{"compound": "(110) B2 TiZn surface", "system": "13.1 Å thick layer", "method": "LDA", "remark": "doubtful: it includes the strain energy of another functional's geometry", "surface energy γ [J m-2]": 2.3}
{"compound": "(010) monoclinic Co3NiSi2 surface", "space_group": "P2_1/m, No. 11", "system": "3.7 Å thick layer", "method": "LDA", "electronic density of states near the Fermi level (within about 0.2 eV) [states/eV per atom]": 1.527}
{"compound": "monoclinic GeHfN8Si3Zr", "space_group": "Pm, No. 6", "method": "PBEsol", "volume [Å^3/atom]": 12}
{"compound": "rutile-type CaBr2", "space_group": "P42/mnm", "method": "SCAN", "remark": "doubtful: it includes the strain energy of another functional's geometry", "heat of formation [eV per atom]": -2.4, "experimental value": "CaBr2 (Pnnm): formation enthalpy -161.3 kcal/mol"}
{"compound": "rhombohedral ClINi", "space_group": "R3m, No. 160", "system": "nanosheet, 1 monolayer", "method": "optB88-vdW", "net magnetic moment μ [μB per atom]": 0.7}
{"compound": "monoclinic Ge4SiSn", "space_group": "C2, No. 5", "system": "neutral Sn monovacancy (V_Sn), 24-atom supercell, referenced to the pure elements", "method": "PBE", "remark": "doubtful: it includes the strain energy of another functional's geometry", "ΔEf [eV]": 1.7}
{"compound": "monoclinic Bi3SbTe6", "space_group": "Cm, No. 8", "system": "nanosheet, 1 monolayer", "method": "PBE0@PBE", "IP [eV]": 5.9}
{"compound": "rhombohedral Ge5Si2Sn", "space_group": "R3m, No. 160", "system": "neutral Ge monovacancy (V_Ge) (site 2 of 5), 32-atom simulation cell", "method": "LDA", "electronic density of states near the Fermi level (within about 0.4 eV) [states/eV per atom]": 0.184}
{"compound": "H2FeO2", "space_group": "P-3m1", "system": "sheet, 5 layers", "method": "LDA+U", "remark": "doubtful", "net magnetic moment μ [μB per atom]": 0.8}
{"compound": "(0001) rhombohedral SiSn surface", "space_group": "R-3m, No. 166", "system": "d_slab = 20.6 Å, hydrogen termination", "method": "PBE+D3", "IP [eV]": 4.4}
{"compound": "(001) orthorhombic BaCeO3 surface", "space_group": "Pnma, No. 62", "system": "9.3 Å thick layer", "method": "r2SCAN", "average distance from each atom to its closest neighbor [angstrom]": 2.273, "film thickness t from the outermost nuclear positions [angstrom]": 8.088, "shortest interatomic distance [angstrom]": 2.027}
{"compound": "Nowotny–Juza LiPZn", "method": "r2SCAN", "longitudinal sound speed in the polycrystalline material [km/s]": 6.293, "transverse sound velocity vt of the polycrystalline aggregate [km/s]": 3.937, "θD^el [K]": 518.1}
{"compound": "monoclinic FeMoSi2", "space_group": "P2_1, No. 4", "method": "MACE-MPA-0 (machine-learned potential)", "remark": "without LO-TO splitting", "highest optical phonon frequency at Γ [cm-1]": 398}
{"compound": "(110) elpasolite-type AgCs2F6In surface", "system": "12.7 Å thick layer", "method": "LDA", "electron affinity χ [eV]": 4.4}
{"compound": "rock-salt NZr", "system": "neutral N monovacancy (V_N), supercell of 32 atoms, under nitrogen-rich conditions", "method": "MACE-MPA-0 (machine-learned potential)", "ΔEf [eV]": 3.0}
{"compound": "(100) orthorhombic AgCu2Sn surface", "space_group": "Pmn2_1, No. 31", "system": "6.7 Å thick layer", "method": "PBE", "E_vac − EF [eV]": 4.5}